Simulation summary

crystal & system & method & net restoring force F acting on the recoiling GeH$_2$ at 13.3 fs [eV/Å] & net restoring force F acting on the recoiling GeH$_2$ at 28.3 fs [eV/Å] & net restoring force F acting on the recoiling GeH$_2$ at 46.3 fs [eV/Å] & net restoring force F acting on the recoiling GeH$_2$ at 74.8 fs [eV/Å] & net restoring force F acting on the recoiling GeH$_2$ at 141.7 fs [eV/Å] & net restoring force F acting on the recoiling GeH$_2$ at 222.34 fs [eV/Å] \\
\hline
H-passivated Si$_{0.5}$Ge$_{0.5}$(100)-2×1 (one H on every dimer atom) after an uptake of 3.3 HF/nm² & recoil ejection of GeH2 from the surface, 6.368 eV center-of-mass recoil of GeH$_2$ along the outward normal, with its Ge atom 3.16 Å below the highest atom and 2 Ge-Si bonds to the substrate, cell area 1.22 nm², T = 0 K, one trajectory & r²SCAN molecular dynamics & 2.91 & 3.54 & 3.49 & 2.32 & 0.06 & 0.01 \\